{"compound": "O6Si2Ti", "space_group": "C2/c", "system": "Ti(i)", "method": "hybrid DFT (HSE06)", "remark": "further charges may be stable", "transition level above valence band (+4/+3) [eV]": 0.91, "transition level below conduction band (+4/+3) [eV]": 4.31, "transition level above valence band (+3/+2) [eV]": 3.11, "transition level below conduction band (+3/+2) [eV]": 2.10, "transition level above valence band (+2/+1) [eV]": 3.22, "transition level below conduction band (+2/+1) [eV]": 2.00}
{"compound": "CsS2Tm", "space_group": "R-3m", "system": "Cl(S)", "method": "hybrid DFT (HSE06)", "remark": "4f levels left out", "transition level above valence band (+1/0) [eV]": 2.95, "transition level below conduction band (+1/0) [eV]": 0.05}
{"compound": "BaAg5", "space_group": "P6/mmm", "system": "(10-11) surface, ending in half a plane of Ag over Ag and BaAg2", "method": "DFT (r2SCAN)", "work function [eV]": 3.6}
{"compound": "Ca4N4Si", "space_group": "P2_1/c", "system": "(1 0 0) face, Ca termination above N", "method": "DFT (r2SCAN)", "calculated gap at face [eV]": 1.12}
{"compound": "bixbyite O3Y2", "system": "N(O)–V(Y) center", "method": "hybrid DFT (HSE06)", "binding energy (positive if they attract) (N_O(+4) + v_Y(0) → N_O–v_Y(+4)) [eV]": 4.73, "binding energy (positive if they attract) (N_O(+2) + v_Y(0) → N_O–v_Y(+2)) [eV]": 5.56, "binding energy (positive if they attract) (N_O(+2) + v_Y(-1) → N_O–v_Y(+1)) [eV]": 5.39, "binding energy (positive if they attract) (N_O(0) + v_Y(0) → N_O–v_Y(0)) [eV]": 4.46, "binding energy (positive if they attract) (N_O(0) + v_Y(-3) → N_O–v_Y(-3)) [eV]": 0.08}
{"compound": "Ag3NbS2Se2", "space_group": "Cmm2", "system": "Pm(Ag), direct coordinates 0.25 0.25 0.5, Wyckoff symbol 4c", "method": "r2SCAN+rVV10 with HSE06 band edges", "remark": "further charges may be stable", "zero phonon line (hole capture at charge 0) [eV]": 1.27, "relaxation energy (hole capture at charge 0) [eV]": 0.45, "mean phonon energy (hole capture at charge 0) [meV]": 12, "classical barrier to nonradiative capture (hole capture at charge 0) [eV]": 0.37, "emission peak if radiative (hole capture at charge 0) [eV]": 0.81, "emission width at 300 K (hole capture at charge 0) [eV]": 0.36}
{"compound": "SiC", "system": "Co migration by the interstitial mechanism, 4H, charge +1, unpaired electrons: 2", "method": "RPA+ on HSE06's orbitals", "remark": "this method missed its lab check", "migration barrier (within the (0 0 1) plane) [eV]": 2.17}
{"compound": "BBaF2GaO3", "space_group": "P6_3/m", "system": "V(O), Δμ at the growth limit of lowest defect ΔHf", "method": "r2SCAN with HSE06 band edges", "remark": "further charges may be stable", "formation energy with Fermi level at valence band top (charge +2) [eV]": -4.68, "formation energy with Fermi level at valence band top (charge +1) [eV]": -0.85, "formation energy with Fermi level at valence band top (charge 0) [eV]": 1.82}